* triclinic Ag₅Al₂ (space group No. 2), Ga_Al, on 1 of 8 sublattice sites: r2SCAN substitution energy E_sub 0.2 eV